Simulation summary

Task: estimate the HSE result for Sc on the Ga site paired with Fe on the Ga site in wurtzite gallium nitride [P63mc, #186] (charge +1, spin 2, about C1 symmetry, nucleus: Ga with 4 N at 1.92 to 1.98 Å, 3.23 Å from the atom with the most spin) (remark: the isotropic part lacks core polarization).
Answer: ⁶⁹Ga A-tensor eigenvalue of least magnitude 13.1 MHz, gallium-69 hyperfine parameter along the principal axis of second-strongest coupling 13.5 MHz and ⁶⁹Ga A-tensor eigenvalue of largest magnitude 18.8 MHz